Computed values

Calculations on a Ba₂MoO₄(001) slab [I4/mmm, no. 139] (film thickness 20.2 Å) with HSE06 yield a density of states N(E) averaged over approximately EF ± 0.2 eV of 0.327 states/eV per atom.
Calculations on C₅HfTi₄ [I4/mmm, no. 139] with r²SCAN+rVV10 yield a density of states N(E) averaged over approximately EF ± 0.2 eV of 0.131 states/eV per atom.
With HSE06, we obtain for an Au₂CaGa₂Sr(112̄0) slab [P3̄m1, no. 164] (film thickness 6.8 Å) a density of states N(E) averaged over approximately EF ± 0.2 eV of 0.596 states/eV per atom.
With HSE06, we obtain for InGeTe3 [P21/m] a density of states N(E) averaged over approximately EF ± 0.2 eV of 0.232 states/eV per atom.
Calculations on the (110) surface of Hf4RuZn3 [P4/mmm] (11.5 Å film) with PBEsol yield a density of states N(E) averaged over approximately EF ± 0.2 eV of 0.708 states/eV per atom.
Calculations on an AgCu₈(0001) slab [R3̄, no. 148] (film thickness 6.3 Å) with HSE06 yield a density of states N(E) averaged over approximately EF ± 0.2 eV of 0.228 states/eV per atom.
Calculations on an Ag₅Cu₃(100) slab [I4mm, no. 107] (film thickness 5.9 Å) with WC (remark: doubtful) yield a density of states N(E) averaged over approximately EF ± 0.2 eV of 0.341 states/eV per atom.
Calculations on NPTi₃ [Cmcm, no. 63] with LDA yield a density of states N(E) averaged over approximately EF ± 0.2 eV of 0.449 states/eV per atom.